According to PBE, IrCo2 in P3m1 (-3% biaxial strain in the (0001) plane) has a volume of 11.9 Å³/atom.

According to PBE, VMoN2 in P-6m2 has a volume of 9.4 Å³/atom.